AlH(acac) adsorbed on Al/Cu-terminated θ-CuAl2(101), acac: acetylacetonate by rev-vdW-DF2 => r_max(C–O), adsorbate-internal bonds 1.48 angstrom, aluminum–hydrogen bond length in the adsorbate 1.58 angstrom